Computed values

slab model of the orthorhombic Pca21 HfO₂ (010) surface (free-standing, 6 cation layers), polar axis c, 2×1 cell, bare, doped with 2 N for O and 1 O vacancy per 53 Å² cell, dopants in the outermost cation layer at the face with the higher vacuum level before doping by PBEsol on r²SCAN+rVV10 geometries (remark: not checked against measurements) -> nitrogen incorporation energy with uptake of NH₃ and release of H₂O 2.403 eV per N, doping-induced shift in the vacuum-level offset (high-E_vac side minus low-E_vac side, as assigned before doping) -0.31 eV